At the WC level, a (100) film of Ti$_2$ZnAl$_3$ (about 8 Å thick, orientation given in the ordered crystal's axes, with indium in place of the outermost aluminum) shows a N(E) within ~0.2 eV of E$_F$ of 0.655 states/eV per atom.
At the DFT-HSE06 level, the neutral germanium vacancy (next to 4 Si) in Sn$_3$Ge$_2$Si$_3$ in P3m1 (32-atom cell, μ$_i$ = μ$_i$(pure element)) (remark: doubtful: it includes the strain energy of another functional's geometry) shows a formation enthalpy of 1.89 eV.
According to PET-MAD-S 1.6 (machine-learned potential), the neutral magnesium vacancy (site 1 of 3) in Mg$_5$Rh$_6$Bi in C2/m (36-atom cell, μ$_i$ = μ$_i$(pure element)) has a formation enthalpy of 2.89 eV.
At the r2SCAN+D3(BJ) level, Sb$_2$AsTe$_2$ in C2/m shows a ΔH$_f$ of -0.05 eV atom⁻¹.
At the HSE12 level, substitutional gadolinium on the cadmium site in chalcopyrite CdSiP$_2$ (substituted fraction x = 1/8) shows a theoretical maximum bandgap in the neighbourhood of the Fermi energy of 1.860 eV and a theoretical energy gap between occupied and unoccupied states of 0.000 eV. Experiment gives undoped CdSiP2 (chalcopyrite, I-42d) a band gap of 2.2 eV (0 K).
According to DFT-PBEsol, substitutional fluorine on the oxygen site (6-fold site) in tetragonal SrTiO$_3$ (substituted fraction x = 1/24) has an energy of substitution of -0.53 eV.
According to rVV10, manganese on a lattice site in trigonal Se in P3$_1$21 (x_Mn = 3.7%) has a c-axis lattice parameter of 5.105 Å, an average nearest-neighbor distance at the 2-coordinate dopant site of 2.484 Å and a volume change per atom of -3.258 %.
According to BEEF-vdW, Ir2Rh3Pt2 in C2/m has a N(E) within ~0.4 eV of E$_F$ of 1.477 states/eV per atom.